Computed values

Compound	Space group	Method	Remark	Mixing energy relative to SnGe and SnSi in the P63/mmc structure [meV per atom]
Sn$_4$SiGe$_3$	#156	HSE06	doubtful: it includes the strain energy of another functional's geometry	3.429